[r2SCAN+rVV10] orthorhombic GdAlO₃ (110) with a hexagonal BN (0001) overlayer: W_sep = 0.405 J/m^2, shortest distance across the interface = 2.70 Å, interface dipole barrier = -0.301 eV
[r2SCAN+rVV10] P2/c InNbO4(110) on Cmc21 Cs2S3(010): W_sep = 0.721 J/m^2, shortest distance across the interface = 2.54 Å, interface dipole barrier = 1.38 eV
[r2SCAN+rVV10] orthorhombic NiSi (011) with a tetragonal CuMnAs (110) overlayer: W_sep = 2.39 J/m^2, shortest distance across the interface = 2.31 Å, Φ(CuMnAs) − Φ(NiSi) = -0.611 eV
[r2SCAN+rVV10] P63/mmc Er(10-10) on P-6m2 WC(10-10): W_sep = 4.13 J/m^2, shortest distance across the interface = 2.40 Å, Φ(Er) − Φ(WC) = -1.92 eV